Computed values

Calculations on the 2D heterostructure SnSe/In2Se3-tet with r2SCAN+rVV10 with HSE06 band edges (remark: this method failed a lab check: barrier for holes) yield a hole barrier from In2Se3-tet into SnSe of -0.805 eV.

Calculations on the 2D heterostructure phosphorene/PtTeS with r2SCAN+rVV10 with HSE06 band edges (remark: unreliable, as it has next to no gap; this method failed a lab check: barrier for holes) yield a hole barrier from PtTeS into phosphorene of -0.838 eV.

Calculations on the 2D heterostructure Bi2Te3/SnSe2 with r2SCAN+rVV10 with HSE06 band edges (remark: this method failed a lab check: barrier for holes) yield a hole barrier from SnSe2 into Bi2Te3 of -0.771 eV.

With r2SCAN+rVV10 with HSE06 band edges, we obtain for the 2D heterostructure WSi2N4/PbBi2Te4 (remark: this method failed a lab check: barrier for holes) a hole barrier from PbBi2Te4 into WSi2N4 of 0.149 eV.

With r2SCAN+rVV10 with HSE06 band edges, we obtain for the 2D heterostructure Mg(OH)2/ZrNI (remark: this method failed a lab check: barrier for holes) a hole barrier from ZrNI into Mg(OH)2 of 0.250 eV.

Calculations on the 2D heterostructure HgI2/InSe with r2SCAN+rVV10 with HSE06 band edges (remark: this method failed a lab check: barrier for holes) yield a hole barrier from InSe into HgI2 of -0.0209 eV.

Calculations on the 2D heterostructure CF/WTe2 with r2SCAN+rVV10 with HSE06 band edges (remark: this method failed a lab check: barrier for holes) yield a hole barrier from WTe2 into CF of 4.20 eV.

Calculations on the 2D heterostructure PtS2/HfNCl with r2SCAN+rVV10 with HSE06 band edges (remark: this method failed a lab check: barrier for holes) yield a hole barrier from HfNCl into PtS2 of -0.575 eV.

With r2SCAN+rVV10 with HSE06 band edges, we obtain for the 2D heterostructure WSeS/HfS3 (remark: this method failed a lab check: barrier for holes) a hole barrier from HfS3 into WSeS of -0.633 eV.

Calculations on YOI on PtTe2 with r2SCAN+rVV10 with HSE06 band edges (remark: this method failed a lab check: barrier for holes) yield a hole barrier from PtTe2 into YOI of 2.37 eV.

With r2SCAN+rVV10 with HSE06 band edges, we obtain for the 2D heterostructure HfSeS/MoSe2 (remark: this method failed a lab check: barrier for holes) a hole barrier from MoSe2 into HfSeS of 0.502 eV.

With r2SCAN+rVV10 with HSE06 band edges, we obtain for the 2D heterostructure YOI/ZrNCl (remark: this method failed a lab check: barrier for holes) a hole barrier from ZrNCl into YOI of -0.599 eV.